Simulation summary

interstitially dissolved carbon at the asymmetric 86° boundary between (8 $\bar{9}$ 1 5) and (4 $\bar{3}$ $\bar{1}$ $\bar{1}$5) facing planes in hcp ruthenium, 84 sites prescreened with a machine-learned potential, this one at rank 1 from the most stable, 0.97 solute atoms per square nanometre by RPBE (remark: not checked against measurements) -> solute energy relative to that at its most favourable site in bulk Ru (negative values indicate a segregation tendency) -1.43 eV